Calculated properties

With r²SCAN, we obtain for PbZn4SSe4 (space group R3m, rhombohedral) a mass per unit volume of 5.515 g/cm^3, a nearest-neighbor distance averaged over all atoms of 2.470 Å, a cell parameter a of 4.004 Å, a lattice parameter c of 53.14 Å and an avg. NN distance at the Pb site (4 neighbors) of 2.930 Å. With HSE, we obtain for KLaGe2O6 (space group Imm2) a mass per unit volume of 6.375 g/cm^3, a nearest-neighbor distance averaged over all atoms of 2.034 Å, a cell parameter a of 5.365 Å, a unit-cell parameter b of 7.578 Å, a lattice parameter c of 5.372 Å and an avg. NN distance at the Ge site (6 neighbors) of 1.899 Å.